First-principles data

An ordered monolayer of the thiol C11H22S (R-SH → RS* + ½ H2, R = undec-10-enyl) on clean (100) facet of TiN (2-molecule cell, 3.2 molecules/nm²) was studied in rev-vdW-DF2 (remark: this kind of calculation missed its lab check), where its monolayer thickness (from the uncoated surface's top atom to the molecules', not counting H) equals 10.6 Å.
Within rev-vdW-DF2, an ordered monolayer of the phosphonic acid C10H6F17O3P (R-PO(OH)2 → RPO3* + H2, R = 1H,1H,2H,2H-perfluorodecyl) on bare Co(0001) substrate (2-molecule cell, 3.81 molecules/nm²) (remark: this kind of calculation missed its lab check) is found to have a monolayer thickness (from the uncoated surface's top atom to the molecules', not counting H) of 15.3 Å.
An ordered monolayer of the amine C12H27N (R-NH2 → RNH2*, R = dodecyl) on clean (100) facet of ZrN (1-molecule cell, 4.77 molecules/nm²) was studied in rev-vdW-DF2 (remark: this kind of calculation missed its lab check), where its monolayer thickness (from the uncoated surface's top atom to the molecules', not counting H) equals 15.9 Å.